formula; case; method; remark; result
Mg at the Σ5 (210)[001] symmetric tilt grain boundary in bcc W; one solute atom per 0.90 nm²; r2SCAN meta-GGA; only its sign was checked against measurements; "effect of solute on work of separation, per solute atom, Rice-Wang (positive = cohesion-enhancing, negative = embrittling), ground-state solute site on either fracture surface -2.04 eV; change in work of separation per area, solute in the most favourable surface site on either side of the fracture -0.36 J/m²"
Ni at the coincidence interface of Mo(110) with Si-terminated 3C-SiC(111); one solute atom per 0.84 nm², matched at 6:5 surface cells, rotated by 19.5°, SiC strained by 2.3% and 0.2%; RPBE; "the same calculation in r2SCAN missed its lab check; an idealized interface, with no sites tried inside the SiC; includes a transfer of charge that parted faces wouldn't have"; Rice-Wang change in cleavage work per impurity atom (negative when embrittling), impurity left on the SiC side of the cleaved interface -0.03 eV
S substituting for Si at the coincidence interface of tetragonal MoSi2(110) with Ru(0001); one solute atom per 1.24 nm², matched at 7:19 surface cells, rotated by 4.2°, Ru strained by 1.6% and 1.3%; DFT (PBEsol); "the same calculation in r2SCAN missed its lab check; an idealized interface, with no sites tried inside the Ru; the conductor would break within itself first"; Rice-Wang ΔW_sep per solute, solute retained on the cleaved Ru surface (< 0 embrittling) -1.65 eV
Ti at the coincidence interface of Cu(111) with Al-terminated wurtzite AlN(0001); one solute atom per 0.72 nm², matched at 13:9 surface cells, rotated by 13.9°, AlN strained by -2.2% and -2.2%; RPBE; "the same calculation in r2SCAN missed its lab check; an idealized interface, with no sites tried inside the AlN; the conductor would break within itself first"; Rice-Wang ΔW_sep per solute, solute retained on the cleaved Cu surface (< 0 embrittling) 0.10 eV
tungsten substituting for nickel at the Σ9 (221)[1-10] symmetric tilt grain boundary in CsCl-type NiAl; areal solute density 1/0.74 nm⁻²; RPBE; "not checked against measurements; the cut leaves faces that lie above the crystal's plain ones"; effect of solute on work of separation, per solute atom, Rice-Wang (positive = cohesion-enhancing, negative = embrittling), ground-state solute site on either fracture surface 0.19 eV
Co in place of Si at the coincidence-lattice heterointerface of C54 TiSi2(001) and Ti-terminated TiN(111); one solute in every 1.38 nm², 7:19 surface cells coincident, 4.2° twist, TiN lattice strained by -3.1% and -3.6%, axes ordered from a (shortest) to c (longest); DFT (PBEsol); "the same calculation in r2SCAN missed its lab check; an idealized interface, with no sites tried inside the TiN; may depend strongly on the coverage; the host has moments that may be an artifact; the interface was relaxed in a higher electronic state; the conductor would break within itself first"; Rice-Wang change in cleavage work per impurity atom (negative when embrittling), impurity left on the TiN side of the cleaved interface 1.65 eV
Pnma NiSi(010) ∥ TaN(0001) (WC-type, Ta-terminated) coincidence interface with Cl on an Si site; interfacial solute density of one atom per 1.42 nm², 5:19 surface cells in coincidence at 7.4°, TaN side strained by 3.5% and -3%; r2SCAN meta-GGA; "this method missed its lab check; an idealized interface, with no sites tried inside the TaN; the host has moments that may be an artifact; the conductor would break within itself first"; "Rice-Wang change in cleavage work per impurity atom (negative when embrittling), impurity left on the TaN side of the cleaved interface -4.51 eV; solute-induced change in the work of separation per unit area, with the solute left on the TaN fracture surface -0.51 J/m²"
Cu replacing Ta at the (10-12) twin boundary in TaN with the WC structure; areal solute density 1/0.69 nm⁻²; r2SCAN meta-GGA; not checked against measurements; "effect of solute on work of separation, per solute atom, Rice-Wang (positive = cohesion-enhancing, negative = embrittling), without solute rearrangement to other surface sites 0.86 eV; ΔW_sep per unit area, no solute redistribution after cleavage 0.20 J/m²; energy to transfer the solute from a substitutional site in bulk TaN to the free-surface site where cleavage leaves it -1.05 eV"
Au segregated to the coincidence interface between Mo(001) and TiN(001); interfacial solute density of one atom per 0.79 nm², 8:9 surface cells in coincidence at 45°, TiN side strained by -0.7% and -0.7%; r2SCAN meta-GGA; "this method missed its lab check; an idealized interface, with no sites tried inside the TiN"; "Rice-Wang ΔW_sep per solute, solute retained on the cleaved Mo surface (< 0 embrittling) 0.31 eV; ΔW_sep (solute on the Mo fracture surface) 0.06 J/m²"
Zn at the coincidence interface of Ru(0001) with Ti(0001); one solute atom per 1.01 nm², matched at 16:13 surface cells, rotated by 13.9°, Ti strained by 2.2% and 2.2%; r2SCAN meta-GGA; "this method missed its lab check; an idealized interface, with no sites tried inside the Ti; the conductor would break within itself first"; "Rice-Wang ΔW_sep per solute, solute retained on the cleaved Ti surface (< 0 embrittling) -0.03 eV; ΔW_sep (solute on the Ti fracture surface) 0.00 J/m²"
Nb at the Cu(111)/TiN(111) coincidence interface with Ti-terminated TiN; interfacial solute density of one atom per 0.66 nm², 4:3 surface cells in coincidence at 30°, TiN side strained by -2.4% and -2.4%; r2SCAN meta-GGA; "this method missed its lab check; an idealized interface, with no sites tried inside the TiN; the conductor would break within itself first"; "Rice-Wang change in cleavage work per impurity atom (negative when embrittling), impurity left on the TiN side of the cleaved interface 0.72 eV; solute-induced change in the work of separation per unit area, with the solute left on the TiN fracture surface 0.17 J/m²"
As segregated at the Σ5 (210)[001] symmetric tilt grain boundary in bcc Mo; areal solute density 1/0.89 nm⁻²; DFT (PBEsol); only its sign in r2SCAN was checked against measurements; effect of solute on work of separation, per solute atom, Rice-Wang (positive = cohesion-enhancing, negative = embrittling), without solute rearrangement to other surface sites -1.57 eV
S substituting for Ni at the coincidence interface of Si-terminated NiSi2(111) with Ta-terminated WC-type TaN(0001); one solute atom per 0.88 nm², matched at 7:12 surface cells, rotated by 10.9°, TaN strained by -1% and -1%; RPBE; "the same calculation in r2SCAN missed its lab check; an idealized interface, with no sites tried inside the TaN; the conductor would break within itself first"; Rice-Wang change in cleavage work per impurity atom (negative when embrittling), impurity left on the TaN side of the cleaved interface -3.29 eV
Re at the coincidence interface of Mo(110) with two sheets of graphene; one solute atom per 1.12 nm², matched at 16:22 surface cells, rotated by 6.2°, graphene strained by -0.1% and -2.6%; rev-vdW-DF2; "the same calculation in r2SCAN missed its lab check; an idealized interface, with no sites tried inside the graphene"; Rice-Wang ΔW_sep per solute, solute retained on the cleaved Mo surface (< 0 embrittling) 0.02 eV
Cl substituting for Si at the coincidence interface of B20 CoSi(001) with two sheets of graphene; 1 solute atom/0.77 nm², supercell matching 4:15 surface cells, rotation θ = 15°, ε(graphene) = 0.8%, -3%; rev-vdW-DF2; "the same calculation in r2SCAN missed its lab check; an idealized interface, with no sites tried inside the graphene; the interface was relaxed in a higher electronic state"; Rice-Wang work-of-separation change ΔW_sep per segregated atom ending up on the exposed graphene (positive if strengthening) 2.72 eV
Ga at the coincidence interface of Cu(111) with bcc Ta(110); A = 0.78 nm² per solute, coincidence lattice of 14:10 surface meshes, azimuthal rotation 10.2°, Ta strained by 3.1% and -2.7%; r2SCAN meta-GGA; "this method missed its lab check; an idealized interface, with no sites tried inside the Ta; the conductor would break within itself first"; "Rice-Wang ΔW_sep per solute, solute retained on the cleaved Cu surface (< 0 embrittling) -0.28 eV; ΔW_sep (solute on the Cu fracture surface) -0.06 J/m²"
Cr at the Ru(0001)/β-Si3N4(0001) coincidence interface; interfacial solute density of one atom per 1.58 nm², 25:3 surface cells in coincidence at 30°, Si3N4 side strained by 2.6% and 2.6%; RPBE; "the same calculation in r2SCAN missed its lab check; an idealized interface, with no sites tried inside the Si3N4; the fracture surfaces are metastable; includes a transfer of charge that parted faces wouldn't have"; Rice-Wang change in cleavage work per impurity atom (negative when embrittling), impurity left on the Si3N4 side of the cleaved interface 0.71 eV
Co substituting for W at the coincidence interface of tetragonal WSi2(110) with Ti-terminated TiN(111); interfacial solute density of one atom per 0.71 nm², 4:9 surface cells in coincidence at 0.2°, TiN side strained by 1.2% and 0.4%; RPBE; "the same calculation in r2SCAN missed its lab check; an idealized interface, with no sites tried inside the TiN; the conductor would break within itself first"; Rice-Wang change in cleavage work per impurity atom (negative when embrittling), impurity left on the TiN side of the cleaved interface 2.11 eV
Zr at the [0001] Σ13 (31-40) symmetric tilt grain boundary in hcp Ru; areal solute density 1/0.83 nm⁻²; RPBE; "only its sign in r2SCAN was checked against measurements; the host has moments that may be an artifact"; effect of solute on work of separation, per solute atom, Rice-Wang (positive = cohesion-enhancing, negative = embrittling), ground-state solute site on either fracture surface -0.05 eV
Ti replacing Ru at the coincidence heterointerface of RuAl(110) and the N-terminated (111) face of TiN; interfacial solute density of one atom per 1.64 nm², 13:21 surface cells in coincidence at 11.3°, TiN side strained by 1.7% and -1.2%; RPBE; "the same calculation in r2SCAN missed its lab check; an idealized interface, with no sites tried inside the TiN"; Rice-Wang change in cleavage work per impurity atom (negative when embrittling), impurity left on the TiN side of the cleaved interface -0.70 eV
palladium at the coincidence-lattice interface between Mo(110) and bcc Ta(110); A = 0.63 nm² per solute, coincidence lattice of 9:8 surface meshes, azimuthal rotation 19.5°, Ta strained by 1.1% and 1.1%; DFT (PBEsol); "the same calculation in r2SCAN missed its lab check; an idealized interface, with no sites tried inside the Ta; an atom of the conductor has entered the other material"; Rice-Wang ΔW_sep per solute, solute retained on the cleaved Mo surface (< 0 embrittling) -1.24 eV
S-substituted Mo site at the tetragonal MoSi2(110)–β-Si3N4(0001) coincidence-lattice interface; interfacial solute density of one atom per 0.53 nm², 3:1 surface cells in coincidence at 29.9°, Si3N4 side strained by 3.1% and 2.8%; DFT (PBEsol); "the same calculation in r2SCAN missed its lab check; an idealized interface, with no sites tried inside the Si3N4; the fracture surfaces are metastable; includes a transfer of charge that parted faces wouldn't have"; Rice-Wang change in cleavage work per impurity atom (negative when embrittling), impurity left on the Si3N4 side of the cleaved interface 0.22 eV
Ni substituting for Sc at the Σ3 (112)[1-10] symmetric tilt grain boundary in L12 Al3Sc; one solute atom per 1.64 nm²; DFT (PBEsol); "not checked against measurements; the cut leaves faces that lie above the crystal's plain ones"; effect of solute on work of separation, per solute atom, Rice-Wang (positive = cohesion-enhancing, negative = embrittling), ground-state solute site on either fracture surface -1.03 eV
Si at the coincidence interface of Ir(111) with bcc Ta(110); A = 0.77 nm² per solute, coincidence lattice of 6:5 surface meshes, azimuthal rotation 19.5°, Ta strained by 0.8% and -1.3%; RPBE; "the same calculation in r2SCAN missed its lab check; an idealized interface, with no sites tried inside the Ta; the conductor would break within itself first"; Rice-Wang ΔW_sep per solute, solute retained on the cleaved Ir surface (< 0 embrittling) -0.59 eV
fcc Cu symmetric tilt Σ5 (210)/[001] GB with Fe solute; areal solute density 1/0.86 nm⁻²; RPBE; only its sign in r2SCAN was checked against measurements; effect of solute on work of separation, per solute atom, Rice-Wang (positive = cohesion-enhancing, negative = embrittling), ground-state solute site on either fracture surface -0.14 eV
Cu on the Ti sublattice at the Σ5 symmetric tilt grain boundary with (210) boundary plane and [001] tilt axis in rock-salt TiN; areal solute density 1/0.80 nm⁻²; RPBE; not checked against measurements; effect of solute on work of separation, per solute atom, Rice-Wang (positive = cohesion-enhancing, negative = embrittling), without solute rearrangement to other surface sites -0.46 eV